Simulation summary

Compound & Symmetry & Functional & Electron effective mass [m_e] \\
\hline
ZnHgSn2O6 & R3 & mTASK & 0.19 \\
orthorhombic Zr$_2$SrBaO$_6$ & Imm2, orthorhombic & PBEsol & 0.66 \\